Within r²SCAN+U+rVV10, Cl$_6$Na$_2$RbV (R3) is found to have an effective density of states at the valence band edge at room temperature of 7.8e+20 per cm³, a VB1–VB2 splitting in the spin channel of the VBM of 0.01 eV and a depth of the opposite-spin valence-band top below the VBM of 0.93 eV.
Br$_8$Pa$_2$Rb (P-1) was studied in r²SCAN+rVV10, where its electron DOS mass m$_{de}$ equals 3.0 m0, its electron effective density of states (Nc) at room temperature equals 1.3e+20 per cm³, its splitting between the lowest CB and the next like-spin CB equals 0.32 eV, its energy distance to the bottom of the conduction band of opposite spin equals 1.02 eV, its valence-band hole effective mass equals 5.6 m0 and its density-of-states mass m$_d$* for holes equals 5.6 m0.
Within r2SCAN meta-GGA, AuRh$_2$Sc$_2$ (P4/mbm) is found to have an unscreened plasma frequency of 3.43 eV, a root-mean-square Fermi velocity of 3.98 ×10⁵ m/s, a ρ·λ of 17.7 ×10⁻¹⁶ Ω m², an ω$_p$,min of 2.93 eV, a maximum plasma frequency of 3.66 eV and a resistivity–mean free path product along the best axis of 14.8 ×10⁻¹⁶ Ω m².
AlBaF$_6$Li (P2$_1$/c) was studied in r2SCAN meta-GGA, where its average Bader volume of Li equals 3.0 Å^3, its average Bader volume of Ba equals 23.4 Å^3, its average Bader volume of Al equals 3.0 Å^3 and its average Bader volume of F equals 14.3 Å^3.
BiGaPt$_2$Ti$_2$ (I-42d) was studied in HSE06 hybrid DFT, where its calculated minimum direct energy gap equals 1.21 eV, its calculated band gap with SOC equals 1.14 eV and its calculated spin-orbit-corrected direct band-gap energy equals 1.14 eV.
Al$_4$BeSc$_5$ (P4/mmm) was studied in r2SCAN meta-GGA, where its d$_{NN}$(Sc–Be) equals 2.74 angstrom and its d$_{NN}$(Sc–Al) equals 2.92 angstrom.
AuGa$_2$Mg$_2$ (C2/m) was studied in r2SCAN meta-GGA, where its average Bader charge of Mg equals 1.57 e, its average Bader charge of Au equals -2.13 e and its average Bader charge of Ga equals -0.50 e.
Within r2SCAN meta-GGA, Cu$_2$La$_2$Zn$_3$ (C2/m) is found to have a d$_{NN}$(Cu–Zn) of 2.55 angstrom and a d$_{NN}$(La–Cu) of 2.98 angstrom.
Within r²SCAN+rVV10 shifted to the HSE06 gap, Cs4K2BiAs (P-6m2) is found to have a calculated onset–gap separation (E$_{onset}$ − E$_{gap}$) of 0.38 eV, a photon energy at which the direct absorption coefficient reaches 10 μm⁻¹ of 1.63 eV, an optical absorption coefficient for vertical transitions at a wavelength of 589 nm of 29 per μm and an ideal solar cell efficiency for a 0.5 μm thick absorber with direct absorption only of 12.6 %.
Within r2SCAN meta-GGA, RbAgN$_2$O$_6$ (P2$_1$/c) is found to have an average Bader volume of Rb of 25.4 Å^3, an average Bader volume of Ag of 19.4 Å^3, an average Bader volume of N of 5.5 Å^3 and an average Bader volume of O of 14.5 Å^3.
Cl$_6$LiW (P1) was studied in r²SCAN+U+rVV10, where its magnetization M equals 0.06 Bohr magnetons per atom.
Within r²SCAN+U, SrFeSbO5 (C2/c) is found to have a conduction-band effective mass of 2.50 m0.